Simulation summary

HgK2GeTe4(100) (I-42m, No. 121)
functional: r2SCAN meta-GGA
ionization potential (IP): 5.4 eV

Mg2Si2As3P (C2)
functional: r2SCAN meta-GGA
average volume per atom: 23 Å³ per atom

SnHgAg2Te2S2 (C2, No. 5)
functional: r2SCAN meta-GGA
formation enthalpy: -0.2 eV/atom

SnMgAsP (I2_12_12_1, No. 24)
functional: DD-RSH-CAM with spin-orbit coupling
computed band gap Eg: 1.8 eV

titanium gallium oxide Ti5Ga3O (P6_3/mcm, No. 193)
functional: r2SCAN meta-GGA
remark: the magnetic order is undecided
largest local moment: 0.38 μ_B
magnetization: 0.00 T
absolute spin polarisation at the Fermi level: 0.00 %
E(lowest non-FM order) − E(FM): -4 meV per magnetic atom

B2 IrY (Pm-3m, No. 221)
functional: r2SCAN meta-GGA
density: 11.70 g/cm^3
E_hull (compound itself excluded from the hull): 0 meV/atom
crystal binding energy relative to isolated atoms: 6.48 eV/atom
electronic DOS g(EF): 0.25 per eV per atom

PtAu3Ga2 intermetallic (P4/mmm, No. 123)
functional: r2SCAN meta-GGA
average volume per atom: 16 Å³ per atom

diamond cubic tin
functional: r²SCAN+rVV10
shear modulus G: 25 GPa
elastic modulus (E): 64 GPa
observed: Sn (I41/amd): Young's modulus = 55 GPa (polycrystal, rolled); Sn (tetragonal, I41/amd): shear modulus = 18.4 GPa

CdBeGe2P4 (I-4, No. 82)
functional: AMSET without the carriers' screening of phonons (r²SCAN's bands fitted to HSE06's, with spin-orbit coupling)
polar optical phonon (POP) fraction of intrinsic hole scattering at 600 K: 87 %
AMSET peak σS² along the most favorable axis divided by σS² along the least favorable axis at equal p-type doping and 600 K: 1.1
AMSET best-axis power factor S²σ at optimal hole doping at 600 K: 45.0 μW/(cm K²)
AMSET electrical conductivity at 600 K for a hole concentration of 10¹⁹ cm⁻³: 114 S/cm
hole drift mobility μ computed using AMSET at a carrier density of 10¹⁹ cm⁻³ and 600 K: 71 cm²/(V s)

Y3Rh intermetallic (Pnma, No. 62), (031) face
functional: r2SCAN meta-GGA
γ_surf: 1.0 J/m^2

SrCu2Sb2 (I4/mmm)
functional: r²SCAN, from the optical spectrum
plasma frequency of the Drude term: 3.41 eV

vanadium tungsten boride VWB2 (Amm2, No. 38)
functional: r2SCAN meta-GGA
incompressibility: 327 GPa

breyite (calcium metasilicate)
functional: Boltzmann equation in r²SCAN
relative coherence contribution to the lattice thermal conductivity at 300 K (BTE, r2SCAN): 16.61 %
ratio of κL in the most conductive direction to that in the least conductive at 300 K (Boltzmann transport, r²SCAN): 1.58
r2SCAN BTE phonon thermal conductivity κph in the direction of poorest heat conduction at 300 K: 2.33 W m-1 K-1
r2SCAN BTE mode-averaged phonon linewidth normalized by frequency at 300 K: 2.04 %
orientationally averaged κ_lat at 300 K from r2SCAN: 2.96 W m-1 K-1
observed: thermal conductivity = 4.03 W/(m K) (wollastonite, polycrystal, 298 K, average over crystal orientations)

gadolinium gallium oxide Gd3GaO6 (Cmc2_1, No. 36)
functional: r²SCAN with the gap of HSE06, with independent particles
k (film, λ = 193 nm): 0.34
Re(ñ) of the film at 193 nm: 2.60

HfZr4N4 (C2/m)
functional: r2SCAN meta-GGA
density: 8.29 g/cm^3
E_hull (compound itself excluded from the hull): 28 meV/atom
crystal binding energy relative to isolated atoms: 7.11 eV/atom
electronic DOS g(EF): 0.40 per eV per atom

Cu2CdSiSe4 (I-42m)
functional: r²SCAN+rVV10
computed band gap Eg: 0.8 eV

Y4IrAg intermetallic (F-43m, No. 216)
functional: r2SCAN meta-GGA
incompressibility: 64 GPa

Y2Ti2Co15 intermetallic (R-3m, No. 166), j: 1.4, double counting: fixed, bands: r2scan, kelvin: 600
functional: r²SCAN+DMFT at 600 K with J = 1.4 eV and a fixed double counting
sensitivity of the electrical resistivity to a factor-of-ten decrease in the assumed scattering rate: 10 %
κel (DMFT, PM phase, T = 600 K): 14.1 W m-1 K-1

ReOs3 (Pm-3m), (111) surface
functional: r2SCAN meta-GGA
vacuum work function: 5.2 eV

potassium barium bismuth oxide KBaBi2O6 (I-42m, No. 121)
functional: r2SCAN meta-GGA
RMS Fermi velocity vF,rms: 10.91 10⁵ m/s
intraband plasma frequency for a-axis polarisation: 3.81 eV
plasma frequency ωp along b: 3.81 eV
c-axis plasma energy ħω_p: 3.90 eV

melilite-type strontium magnesium disilicate
functional: Boltzmann equation in r²SCAN
r2SCAN coherence fraction κC/(κP + κC) at 300 K: 17.08 %
ratio of κL in the most conductive direction to that in the least conductive at 300 K (Boltzmann transport, r²SCAN): 1.41
r2SCAN BTE phonon thermal conductivity κph in the direction of poorest heat conduction at 300 K: 2.24 W m-1 K-1
mean phonon Γ/ω (r2SCAN, 300 K): 2.9 %
orientation-averaged phonon thermal conductivity at 300 K from r²SCAN Boltzmann transport calculations: 2.86 W m-1 K-1

Y3Ru2Hg intermetallic (P4/mmm, No. 123)
functional: r²SCAN+rVV10
incompressibility: 98 GPa

Rb2O2 (rubidium peroxide) (Immm, No. 71)
functional: r²SCAN+rVV10
net magnetic moment μ: 0.0 μB per atom

rhombohedral zinc germanate, gap: own, wavelength: 589, thickness: 500
functional: r²SCAN with independent particles and r²SCAN's gap, at 589 nm
refractive index at 589 nm (for photon energies below the direct gap): 1.89
double refraction at 589 nm (if that is longer than the direct-gap wavelength): 0.029